Task: estimate the PBEsol result for In2Se (space group C2/m) (+2.4% biaxial strain in the (100) plane).
Answer: average DOS within approximately ±0.2 eV of the Fermi level 0.149 states/eV per atom, energy difference ΔE with respect to the unstrained lattice 4.439 meV/atom and mean biaxial stress (tension positive) 1.183 GPa

Q: What does r²SCAN give for Hf2TiCrN4 (space group Pmm2)?
A: The average DOS within approximately ±0.2 eV of the Fermi level is 0.356 states/eV per atom, the spin polarization near E_F is 0.64 % and the largest on-site spin moment is 2.740 μB.

Task: estimate the r²SCAN result for Cu3Au-type InPt3.
Answer: average DOS within approximately ±0.2 eV of the Fermi level 0.722 states/eV per atom and average Fermi velocity 4.178 10⁵ m/s

Task: estimate the PBEsol result for AlCo4Ta3 (space group P4/mmm).
Answer: average DOS within approximately ±0.2 eV of the Fermi level 0.677 states/eV per atom

Q: What does PBEsol give for Au2MgCaSi2 (space group P-3m1) (on the lattice of CaMgPd2Si2)?
A: The average DOS within approximately ±0.2 eV of the Fermi level is 0.315 states/eV per atom.

Task: estimate the WC result for SnAgSb (space group P3m1) (+0.5% biaxial strain in the (0001) plane).
Answer: average DOS within approximately ±0.2 eV of the Fermi level 0.472 states/eV per atom and average Fermi velocity 8.463 10⁵ m/s

Q: What does LDA give for Sr3BiO6 (space group R-3) (-0.5% uniaxial strain along [0001]) (remark: doubtful: the average over energy may be far from the value at the Fermi level itself, and can even change the other way)?
A: The average DOS within approximately ±0.2 eV of the Fermi level is 1.155 states/eV per atom.

Q: What does SCAN give for CrB3 (space group R-3m)?
A: The average DOS within approximately ±0.2 eV of the Fermi level is 0.168 states/eV per atom.

Q: What does TM give for Ba2CoPtN (space group P4/mmm) (remark: not the ground state; doubtful)?
A: The average DOS within approximately ±0.2 eV of the Fermi level is 0.450 states/eV per atom.

Q: What does LDA give for CrPd4Au3 (space group I4/mmm)?
A: The average DOS within approximately ±0.2 eV of the Fermi level is 0.768 states/eV per atom, the spin polarization near E_F is 59.66 % and the largest on-site spin moment is 2.841 μB.

Task: estimate the PBEsol result for Mn2FeIr2CoGa2 (space group P-4m2).
Answer: average DOS within approximately ±0.2 eV of the Fermi level 0.731 states/eV per atom, spin polarization near E_F 90.23 %, Voigt–Reuss–Hill shear modulus 83.62 GPa, Young's modulus (Voigt–Reuss–Hill average) 224.0 GPa, elastic constant C11 390.1 GPa and elastic constant C12 97.63 GPa

Task: estimate the HSE06 result for Au4Zn4Ge (space group I4/mmm).
Answer: average DOS within approximately ±0.2 eV of the Fermi level 0.247 states/eV per atom

Q: What does r²SCAN give for CoPtNi2Al4 (space group P4mm)?
A: The average DOS within approximately ±0.2 eV of the Fermi level is 0.377 states/eV per atom, the spin polarization near E_F is 4.93 %, the Voigt–Reuss–Hill shear modulus is 73.83 GPa, the Young's modulus (Voigt–Reuss–Hill average) is 195.2 GPa, the elastic constant C11 is 221.5 GPa and the elastic constant C12 is 158.3 GPa.

Q: What does rMS-RPBEl give for Ti6CoBi (space group Pm-3) (at 6 GPa) (remark: doubtful: the average over energy may be far from the value at the Fermi level itself, and can even change the other way)?
A: The average DOS within approximately ±0.2 eV of the Fermi level is 1.076 states/eV per atom.

Q: What does LDA give for CoZrHfSi2 (space group C2/m)?
A: The average DOS within approximately ±0.2 eV of the Fermi level is 0.692 states/eV per atom.

Task: estimate the r²SCAN result for W3Ni4 (space group I4/mmm).
Answer: average DOS within approximately ±0.2 eV of the Fermi level 0.896 states/eV per atom

Q: What does PBEsol give for LaOs2Ge2 (space group I4/mmm) (on the lattice of PuOs2Ge2)?
A: The average DOS within approximately ±0.2 eV of the Fermi level is 0.524 states/eV per atom.

Q: What does TASK give for ordered Ga2S0.5Se1.5Te (space group R3m)?
A: The average DOS within approximately ±0.2 eV of the Fermi level is 0.210 states/eV per atom.

Task: estimate the r²SCAN result for Co3MoB2 (space group P6/mmm) (on the lattice of NbCo3B2) (remark: doubtful).
Answer: average DOS within approximately ±0.2 eV of the Fermi level 0.657 states/eV per atom

Q: What does SCAN give for In5CoY (space group P4/mmm) (+2.4% uniaxial strain along [001], other dimensions held)?
A: The average DOS within approximately ±0.2 eV of the Fermi level is 0.346 states/eV per atom.

Q: What does GAM give for Ni7Zr (space group P-6m2) (on the lattice of NbNi7)?
A: The average DOS within approximately ±0.2 eV of the Fermi level is 1.403 states/eV per atom, the spin polarization near E_F is -67.01 % and the largest on-site spin moment is 0.609 μB.

Task: estimate the rev-vdW-DF2 result for AlPtZr (space group P-62m) (remark: doubtful: the average over energy may be far from the value at the Fermi level itself, and can even change the other way).
Answer: average DOS within approximately ±0.2 eV of the Fermi level 0.647 states/eV per atom

Task: estimate the r²SCAN result for Mn2Ir (space group Fd-3m).
Answer: average DOS within approximately ±0.2 eV of the Fermi level 0.931 states/eV per atom, spin polarization near E_F 41.65 % and largest on-site spin moment 1.395 μB

Task: estimate the r²SCAN result for NiAu5Sb (space group P4/mmm).
Answer: average DOS within approximately ±0.2 eV of the Fermi level 0.508 states/eV per atom, Voigt–Reuss–Hill shear modulus 21.86 GPa, Young's modulus (Voigt–Reuss–Hill average) 61.75 GPa, elastic constant C11 136.6 GPa, elastic constant C12 102.1 GPa and elastic constant C13 109.8 GPa